DFT results

Q: What does r2SCAN+DMFT at 600 K with no U on the anions, paramagnetic, from the conductivity under 0.5 eV give for Ti$_5$TaN$_6$ (C2/m, No. 12)?
A: The plasma energy of the conductivity under 0.5 eV by DMFT is 7.65 eV.

Task: estimate the r2SCAN meta-GGA result for ordered CuBSe$_{1.5}$S$_{0.5}$ (C2, No. 5).
Answer: formation energy -0.24 eV per atom

Task: estimate the r2SCAN+rVV10 result for Au$_2$TeSe$_2$ (C2/m, No. 12).
Answer: width of the hyperbolic range of photon energy 0.00 eV, chroma C* 1, lightness L* 80.6, redness a* -1, yellowness b* 1 and least plasma energy over polarisations 3.01 eV

Q: What does DD-r2SCANH with spin-orbit coupling give for CuAlTe2 (I-42d)?
A: The excess of the least direct gap over the band gap by DD-r2SCANH is 0.00 eV.